{"compound": "amorphous Ga2O3", "system": "O atom (bonded to 2 Ga at 1.79 to 1.83 Å), defect-free, quenched sample 5", "method": "LAK on r2SCAN geometries", "remark": "such values missed their lab check; a learned potential made the glass", "C_Q(¹⁷O) [MHz]": 5.12}
{"compound": "α-cristobalite SiO2(101) surface with 2.4 trimethylsiloxy and 2.4 OH groups per nm²", "system": "band of the Si-O stretch of OH bonded to Si (mixed with the motion of the slab's own bonds; 4 modes per cell), 1.6 nm² supercell", "method": "r2SCAN+rVV10", "remark": "one of several forms of this termination", "weight of the assigned motion in the band [%]": 77}
{"compound": "initially clean Mo(110) surface with S at a coverage of 1.2 × 10¹⁴ cm⁻²", "system": "recoil ejection of Mo from the surface, Mo pushed directly away from the surface along its normal, 10 Mo-Mo and 1 Mo-S bonds holding it, 1.66 Å beneath the uppermost atom, 0.84 nm² cell at 0 K", "method": "r2SCAN+rVV10 on r2SCAN geometries", "remark": "the same calculation in r2SCAN missed its lab check on differences between elements' cohesive energies", "unrelaxed removal energy of neutral Mo (all atoms fixed) [eV]": 7.72}
{"compound": "HfSi2 (hafnium disilicide)", "space_group": "Cmcm, orthorhombic", "method": "r2SCAN", "remark": "not checked against measurements", "area-normalized bulk ballistic conductance G_bal/A along [001] at room temperature [×10¹⁵ S/m²]": 0.417}
{"compound": "NiSi (nickel monosilicide)", "space_group": "Pnma, orthorhombic", "system": "freestanding 1.28-nm-thick (100)-oriented thin film, 20-atomic-layer slab, Si-terminated on both sides, unrelaxed spacing of 0.87 Å to the subsurface Ni layer, ordered O adlayer (5.4 atoms/nm²) on the top surface, T = 300 K, transport along [010], projected onto atomic spheres", "method": "r2SCAN", "ballistic conductance fraction on the O adatoms [%]": 1.7, "fraction of the ballistic conductance carried by layer 1 from the top (Si) [%]": 0.9, "fraction of the ballistic conductance carried by layer 2 from the top (Ni) [%]": 11.4, "fraction of the ballistic conductance carried by layer 3 from the top (Ni) [%]": 5.9, "fraction of the ballistic conductance carried by layer 4 from the top (Si) [%]": 2.2, "fraction of the ballistic conductance carried by layer 5 from the top (Si) [%]": 1.4}
{"compound": "the reaction AlH3F* → AlH3* + F* on Al/Ru-terminated RuAl(110)", "method": "harmonic transition-state theory on r2SCAN+rVV10//rev-vdW-DF2", "remark": "the same calculation in rev-vdW-DF2 missed its lab check on barriers; the slab's lower magnetic state isn't used", "log10(k_1/s⁻¹), forward step, T = 200 °C": 8.3, "log10(k_1/s⁻¹), forward step, T = 300 °C": 9.4, "log10(k_1/s⁻¹), forward step, T = 400 °C": 10.1, "log10 of the backward rate constant in site⁻¹ s⁻¹ at 300 °C and unit coverages": 13.1}
{"compound": "Si (silicon)", "system": "Sr_Si, charge state +1, 1 unpaired electron, off-center Sr, free-carrier scattering neglected", "method": "HSE06 (partly with r2SCAN force constants) + T-matrix and Boltzmann transport", "remark": "the same calculation in r2SCAN missed its lab check on dopants that give free carriers; leaves out scattering by the defect's spin or reorientation; rough, as it's largely extrapolated to long waves; rough, as its spin state depends on the k-points; rough, as an atom is too loosely held to be harmonic", "phononic thermal conductivity at room temperature with 1 × 10²¹ defects per cubic centimetre [W m-1 K-1]": 14.7}
{"compound": "anatase TiO2:C (1 C_Ti per 16 f.u.)", "system": "P1 space group, no applied stress", "method": "r2SCAN+rVV10", "remark": "not checked against measurements", "effective co-ordination number of carbon": 3, "maximum C displacement from the ideal position [Å]": 1.14, "maximum O displacement from the ideal position [Å]": 0.44}
{"compound": "a shorted capacitor of polar (Pca21) ZrO2 (001) between Mo(110) electrodes", "system": "8 cation planes thick, bcc Mo strained to fit the film, abrupt single-domain model, polarization counted from cubic fluorite, with 1/2 O added and 1/2 H added for each outermost cation at its top interface", "method": "TASK on r2SCAN+rVV10 geometries", "remark": "not checked against measurements", "Δ[(φ_n,top + φ_n,bottom)/2] between polarization states (up − down) [eV]": 0.05}
{"compound": "initially bare α-MoO3(010), after replacing 5.4 O per nm² by S", "system": "reaction O(surface) + H2S(g) → S(surface) + H2O(g), surface unit cell of 1.29 nm²", "method": "rev-vdW-DF2//r2SCAN+rVV10", "remark": "not checked against measurements; the slab may be too thin", "average reaction energy from zero to this coverage [eV]": -0.15, "average reaction energy from 3.1 per nm² to this coverage [eV]": -0.14}
{"compound": "amorphous InGaZnO4 of low density (5.24 g/cm³)", "system": "O atom (bonded to 3 Ga and 1 Zn; to 2 Ga and 1 Zn without the defect; 2.71 Å from the defect) at an O vacancy with one H 2.6 Å away (charge -1; as H on metal; the missing O was bonded to 2 In and 2 Zn; the metals nearest to the vacant site are In at 1.6 Å, In at 2.0 Å, Zn at 2.2 Å, Zn at 2.3 Å and Ga at 3.4 Å)", "method": "LAK on r2SCAN geometries", "remark": "such values missed their lab check; a learned potential made the glass; metals trap two of the electrons, and in HSE06 such forms are almost never as stable as charge +1", "C_Q(¹⁷O) [MHz]": 3.31}
{"compound": "GeO2 layer on the (001) surface of germanium", "system": "O dangling bond (backed by one Ge) (charge -1; 5.1 Å into the amorphous GeO2 from the interface; nearest its centre are O at 0.0 Å, Ge at 1.7 Å and O at 2.9 Å) in a stack", "method": "PBEsol on HSE06 geometries", "remark": "atoms' shifts narrowly missed their lab check; one small model of the interface", "defect-induced O 1s BE shift in the initial-state approximation (one atom, 3.4 Å from the defect center) [eV]": -0.46, "defect-induced O 1s BE shift in the initial-state approximation (one atom, 3.5 Å from the defect center) [eV]": -0.46, "defect-induced Ge 2p core-level binding energy shift (initial-state approximation, mean of 2 atoms at 3.5 Å from the defect centre) [eV]": -0.43, "defect-induced O 1s core-level binding energy shift (initial-state approximation, single atom at 3.7 Å from the defect centre, lower-valued of 2 groups there) [eV]": -0.51, "defect-induced O 1s XPS binding energy shift in the initial-state approximation, averaged over the 2 atoms forming the higher-valued of 2 sets located 3.7 Å from the center of the defect [eV]": -0.39, "defect-induced Ge 2p BE shift in the initial-state approximation (one atom, 3.8 Å from the defect center) [eV]": -0.44}